tetragonal KCuH3 [#139] was studied in HSE06, where its calculated band gap equals 1.1 eV.
Within at 0 K, r2SCAN, orthorhombic LiAlTe2 [#33] is found to have a largest component of the clamped Pockels tensor of 1.93 pm/V, a n³r^S in the optimum orientation of 25.7 pm/V and a maximum clamped n³r/ε (ε along the applied field) of 3.28 pm/V.
monoclinic BaSe2 [#15] was studied in r2SCAN+rVV10, where its density equals 4.96 g cm⁻³, its energy above the lowest-energy combination of other phases equals 11 meV atom⁻¹ and its cohesive energy per atom equals 4.18 eV atom⁻¹. Measurements on it find a density of 4.94 g/cm³ (ThC2 type, X-ray diffraction).
Within r²SCAN, cubic RaZrO3 [#221] is found to have a density of 7.93 g cm⁻³, an energy above the lowest-energy combination of other phases of -53 meV atom⁻¹ and a cohesive energy per atom of 6.65 eV atom⁻¹.
orthorhombic NaTh2N3 [#71] was studied in r2SCAN, of the electrons alone, where its refractive index anisotropy (Δn) equals 0.152 and its RI equals 2.627.
orthorhombic K2Sr2OI4 [#72] was studied in r2SCAN+rVV10, where its calculated band gap equals 3.5 eV.
Within r2SCAN+rVV10, monoclinic Ag3TeI [#7] is found to have a formation energy from the elements of -0.1 eV atom⁻¹.
orthorhombic Na2RuONCl5 [#31] was studied in r²SCAN, where its density equals 2.62 g cm⁻³, its energy above the lowest-energy combination of other phases equals 18 meV atom⁻¹ and its cohesive energy per atom equals 3.47 eV atom⁻¹.